[DFT-r2SCAN] Pd2AuSi4 (R-3m), (10-11) surface, 10.0 Å film: surface energy = 0.88 J/m2
[PET-MAD-S 1.6 (machine-learned potential)] Ag₂HgS₃SiTe (010) (#8), 4.0 Å film: surface energy = 0.33 J/m2
[WC] AgMoPt₂ (110) (#123), 7.9 Å film (remark: doubtful: it includes the strain energy of another functional's geometry): surface energy = 2.46 J/m2
[r2SCAN+D3(BJ)+SOC] MgZrSe2 (P63/mmc), (10-10) surface, 9.6 Å film (remark: doubtful: it includes the strain energy of another functional's geometry): surface energy = 1.31 J/m2
[DFT-PBEsol] V₉W (100) (#11), 14.0 Å film: surface energy = 3.20 J/m2
[DFT-HSE06] N₃V₄ (100) (#139), 4.0 Å film (remark: doubtful: it includes the strain energy of another functional's geometry): surface energy = 1.25 J/m2
[HSE12] GaKPo₂ (101) (#140), 8.2 Å film (remark: doubtful: it includes the strain energy of another functional's geometry): surface energy = 0.24 J/m2
[DFT (LDA)] Al₂Ti (100) (#59), 4.6 Å film (remark: doubtful: it includes the strain energy of another functional's geometry): surface energy = 1.62 J/m2
[r2SCAN+rVV10] Ni₈Si₂Zn (001) (#71), 15.8 Å film: surface energy = 2.77 J/m2
[r2SCAN+SOC] AgAl₂PtTi₂ (112̄0) (#187), 8.8 Å film (remark: doubtful: it includes the strain energy of another functional's geometry): surface energy = 1.75 J/m2
[PET-OMat-S (machine-learned potential)] Rh3Pt (P4/mmm), (110) surface, 7.6 Å film: surface energy = 2.32 J/m2
[DFT-PBEsol] ordered Hf₀.₂₅Zr₀.₂₅Ti₀.₅N (112̄0) (#166), 7.8 Å film: surface energy = 2.95 J/m2